Simulation summary

Within r2SCAN, gallium at the zirconium position next to carbon at the oxygen position in baddeleyite (ZrO2) (charge +3, on the O site with 3 Zr at 2.05 to 2.16 Å, atom: O with 1 C at 1.28 Å and 2 Zr at 2.17 to 2.43 Å, 1.3 Å from the defect) is found to have an O Bader charge q (ground state) of -1.29 e and a defect-induced change in the Bader charge on oxygen of 0.01 e.
Within r2SCAN, F on O's site next to La on Hf's site in monoclinic HfO2 (P21/c) (charge 0, on the O site with 3 Hf at 2.04 to 2.14 Å) is found to have a Bader partial charge q on one oxygen atom lying 3.0 Å from the defect center of -1.30 e, a Bader partial charge q on one oxygen atom lying 3.2 Å from the defect center of -1.36 e, a Bader partial charge q on one oxygen atom lying 3.3 Å from the defect center of -1.35 e, a Bader partial charge q on one oxygen atom lying 3.4 Å from the defect center of -1.34 e, a Bader partial charge q on one oxygen atom lying 3.6 Å from the defect center of -1.30 e and a Bader partial charge q on one hafnium atom lying 3.7 Å from the defect center of 2.63 e.